DFT results

According to r²SCAN+SOC, As incorporated on the Ge sublattice (4-fold site) in La₂Rh₄ZnGe₃ (space group C222) (1 in 9) (remark: doubtful: it includes the strain energy of another functional's geometry) has a substitution energy of -0.50 eV. At the HSE06 level, Cd incorporated on the Li sublattice in LiScHf₂O₆ (space group R3) (1 in 4) (remark: doubtful: it includes the strain energy of another functional's geometry) shows a substitution energy of 5.02 eV. According to r2SCAN, Co incorporated on the Ni sublattice in LaIr₃Ni₂ (space group P6/mmm) (1 in 12) has a substitution energy of 0.53 eV. According to PET-MAD-S 1.6 (machine-learned potential), Si substituting for As (site 3 of 7) in In4GaAl2As7 (space group Cm) (1 in 21) has a substitution energy of 1.62 eV. According to vdW-DF-C09, Sc incorporated on the Ca sublattice in ordered Sr₀.₅Ca₀.₅Si₂ (space group P3̄m1) (1 in 4) has a substitution energy of 0.41 eV. At the r2SCAN level, Sb incorporated on the Sn sublattice (next to 1 Ge, 1 Si and 2 Sn) in SnGe₂Si₄ (space group P1) (1 in 4) shows a substitution energy of 0.48 eV. At the PET-OMat-S (machine-learned potential) level, Pb incorporated on the Cu sublattice in Ba₂Cu₂SSe₂ (space group C2/m) (1 in 8) shows a substitution energy of 0.70 eV. At the r2SCAN level, Te incorporated on the Se sublattice (6-fold site) in Nb₃Se₄ (space group P6₃/m) (1 in 24) shows a substitution energy of 1.28 eV. According to HSE06, P incorporated on the As sublattice in Sc₈As₃SeS₄ (space group R3̄m) (1 in 6) has a substitution energy of -0.38 eV. According to r²SCAN+SOC, Pb incorporated on the Mo sublattice (site 2 of 4) in TaMo₁₅ (space group Pm3̄m) (1 in 30) (remark: doubtful: it includes the strain energy of another functional's geometry) has a substitution energy of 2.13 eV. At the HSE06 level, Si substituting for Ga in Hf2GaC (space group R3m) (1 in 7) (remark: doubtful) shows a substitution energy of 0.10 eV. At the r²SCAN-L level, Zn incorporated on the Pd sublattice in YPt₅Pd₂ (space group Pbam) (1 in 8) (remark: doubtful: it includes the strain energy of another functional's geometry) shows a substitution energy of -0.79 eV. According to HSE06, Au incorporated on the Ga sublattice in Ga₂S₂Te (space group I4₁md) (1 in 12) (remark: doubtful: it includes the strain energy of another functional's geometry) has a substitution energy of 3.43 eV. At the HSE06 level, Se incorporated on the S sublattice in a sheet of niobium(IV) sulfide (1 in 24) (remark: doubtful: it includes the strain energy of another functional's geometry) shows a substitution energy of -1.11 eV. According to HSE06, Pt incorporated on the Ti sublattice in cubic strontium titanium oxide (1 in 8) (remark: doubtful: it includes the strain energy of another functional's geometry) has a substitution energy of 8.57 eV. At the r²SCAN+SOC level, Sc incorporated on the Au sublattice in α-TiAu (1 in 16) (remark: doubtful: it includes the strain energy of another functional's geometry) shows a substitution energy of 1.01 eV. According to r2SCAN, Y incorporated on the Au sublattice in A15 Ta₃Au (space group Pm3̄n) (1 in 8) has a substitution energy of 2.28 eV. According to PBEsol, K incorporated on the Sr sublattice (10-fold site) in strontium oxide chloride (space group P6₃mc) (1 in 16) has a substitution energy of 4.23 eV. According to PET-MAD-S 1.6 (machine-learned potential), Se incorporated on the Te sublattice (site 1 of 2) in Y₄SnPTe₂ (space group P2/m) (1 in 8) has a substitution energy of -0.49 eV. At the PBEsol level, Ba incorporated on the Rb sublattice in RbTe (space group Pbam) (1 in 16) shows a substitution energy of -0.84 eV. According to MACE-MPA-0 (machine-learned potential), W incorporated on the Ge sublattice (site 1 of 2) in germanium(IV) selenide (space group Fdd2) (1 in 12) has a substitution energy of 0.77 eV. At the PET-MAD-S 1.6 (machine-learned potential) level, Y incorporated on the Sr sublattice in SrTaNO₂ (space group I4cm) (1 in 8) shows a substitution energy of -0.05 eV. At the PBEsol level, Cl substituting for Se (next to 1 Hg and 3 Mg) in MgHgSe2 (space group Pmn21) (1 in 16) shows a substitution energy of -0.22 eV. According to HSE06, Ba incorporated on the Sr sublattice in SrIrRh₂Ga₄ (space group R3̄m) (1 in 4) has a substitution energy of 0.14 eV.